Computed values

* Ru (space group No. 194), (0001) cleavage through a layer of interstitial B, B areal density 3.95 nm⁻², i.e. 1 per 4 in-plane primitive cells, uncharged cell, interlayer spacing 2.13 Å at the cut: PBEsol on rescaled r2SCAN geometries (remark: not checked against measurements) W<sub>sep</sub>(with B) − W<sub>sep</sub>(pure) per B atom for rigid cleavage -0.55 eV, rigid-block cohesive strength estimated at the separation of maximum traction in r2SCAN 41.1 GPa, relative change in cohesive strength vs. the pure crystal (estimated at the r2SCAN peak-stress separation) -2.3 %